Calculated properties

wurtzite GaN (P63mc), Mn on Ga's site, charge +1, spin 3/2, about Cs symmetry, nucleus: Ga with 4 N at 1.93 to 2.00 Å, 3.16 Å from the atom with the most spin, mean of 2 alike by PBEsol on HSE06 geometries (remark: the isotropic part lacks core polarization) => isotropic ⁶⁹Ga hyperfine coupling a 14.9 MHz, axial ⁶⁹Ga hyperfine coupling b (A∥ = a + 2b) 1.00 MHz
monoclinic Ga$_2$O$_3$, $\mathrm{Mg_{Ga}}$-$\mathrm{In_{Ga}}$, charge +1, spin 1, on the Ga site with 6 O at a mean 2.00 Å and the Ga site with 6 O at a mean 2.00 Å, about C1 symmetry, nucleus: Ga with 4 O at 1.81 to 1.92 Å, 1.92 Å from the atom with the most spin by r2SCAN on HSE06 geometries (remark: the isotropic part lacks core polarization; in a test radical the isotropic part was over 25% off the all-electron value) => isotropic ⁶⁹Ga hyperfine coupling a -40.2 MHz, axial ⁶⁹Ga hyperfine coupling b (A∥ = a + 2b) 0.98 MHz